First-principles data

Crystal, Symmetry, Case, measured, Method, IP [eV]
(111) SnS2 surface, "Fd-3m, cubic", -, "SnS2 (P-3m1): ionisation energy 6.44 eV (single crystal, 300 K, slight surface contamination, possible band bending, XPS)", r²SCAN+rVV10, 6.01
(001) Ge3SiO8 surface, "Immm, orthorhombic", -, -, r²SCAN, 8.19
PbLa2O5, Pnma, (210) surface, -, r²SCAN, 5.96
(11-20) SrSbO3 surface, "R-3, rhombohedral", -, -, r²SCAN, 5.68